one-shot HSE06 on r²SCAN+rVV10 orbitals and geometries predicts that a polar o-phase (Pca21) ZrO$_2$ (001) film with 6 layers of metal ions and vacuum on both sides (c-axis polarization, 1×2 cell (53 Å²) containing 1 O vacancy and 2 Nd in place of Zr, the dopants in the outermost cation plane on the P+ side, with 2 OH⁻ adsorbed on P+ and 2 H⁺ on P−) (remark: not checked against measurements; includes a lasting rearrangement of the host) has a solution energy of neodymium for host + hexagonal Nd$_2$O$_3$ → Nd-doped host + monoclinic ZrO$_2$ of -0.571 eV per Nd.

r²SCAN predicts that an In atom (with a share of the trapped electrons; neighbours O at 2.12, 2.18, 2.21 and 2.23 Å; nearest metal Ga at 2.61 Å; 1.56 Å from the defect) at an O vacancy with one H 4.2 Å away (charge -1; as H on metal; the missing O was bonded to 2 In and 2 Ga; the metals nearest to the vacant site are In at 1.6 Å, Zn at 1.8 Å, Ga at 1.9 Å, Ga at 3.1 Å and Ga at 3.6 Å) in amorphous InGaZnO_x (In/Ga/Zn molar ratio 2/3/1) (remark: such values missed their lab check, which had only other elements; a learned potential made the glass; it may ionize in a larger cell; metals trap two of the electrons, and in HSE06 such forms are almost never as stable as charge +1) has an indium-115 quadrupolar coupling C_Q of -189 MHz and an EFG asymmetry parameter η of 0.89.

rev-vdW-DF2 gives the band of the bend of SiH bonded to three Ir (the higher in wavenumber of 2 such; one mode per cell) at the reacting site after the step SiH3* → SiH2* + H* (earlier: SiH4 dissociates at its bond to H) on bare Ir(111) (1.0 nm² cell) (remark: such values missed their lab check in r2SCAN+rVV10; one H had left the Si atom beforehand, which the equation doesn't show; the product may have lower forms) a harmonic wavenumber of 559 cm⁻¹.

r²SCAN on HSE06 geometries predicts that Ca on Hf's site next to Nb on Hf's site in monoclinic HfO2 in P21/c (charge -2, spin 1/2, about C1 symmetry, nucleus: Nb with 7 O at 1.95 to 2.27 Å, part of the defect and with the most spin) has a Voronoi spin population of the atom of 0.730 electrons.